tetragonal Sn₇Au₂Ca (I4/mmm), +2.25% axial strain in the [001] direction by GGA-PBEsol => electronic DOS in a window of about ±0.2 eV centered on the Fermi energy 0.469 states/eV per atom, stress along the uniaxial loading direction (positive for tension) 0.413 GPa
ε1-Cu₃Ge (Pmmn), +1% axial strain in the [100] direction by GGA-PBEsol => electronic DOS in a window of about ±0.2 eV centered on the Fermi energy 0.272 states/eV per atom, strain energy 0.522 meV/atom, stress along the uniaxial loading direction (positive for tension) 1.469 GPa